Zr2MoRe3 (P63/mmc) | GGA-PBE | E_form: -0.30 eV atom⁻¹